DFT results

At the HSE06 + spin-orbit coupling level, n-type carriers in In$_2$SeS$_2$ (space group P-3m1, #164) shows a S at carrier concentration 1e+18 cm⁻³ and T = 600 K of -517 uV/K, a S at carrier concentration 1e+19 cm⁻³ and T = 600 K of -321 uV/K, a S at carrier concentration 1e+20 cm⁻³ and T = 600 K of -143 uV/K and a S at carrier concentration 1e+21 cm⁻³ and T = 600 K of -42 uV/K.

According to HSE06 + spin-orbit coupling, n-type carriers in tetragonal Ti$_3$Bi$_4$O$_{12}$ has a S at carrier concentration 1e+18 cm⁻³ and T = 600 K of -502 uV/K, a S at carrier concentration 1e+19 cm⁻³ and T = 600 K of -306 uV/K, a S at carrier concentration 1e+20 cm⁻³ and T = 600 K of -129 uV/K and a S at carrier concentration 1e+21 cm⁻³ and T = 600 K of -64 uV/K.